Compound  Space group  Theory  Formation energy per atom [eV/atom]
MgRhPt  No. 74  r2SCAN meta-GGA  -0.45
La₂CoSi₂  No. 12  r2SCAN meta-GGA  -0.62
RbSi  I41/acd  r2SCAN meta-GGA  -0.11
CoZn₇  No. 225  r2SCAN meta-GGA  0.01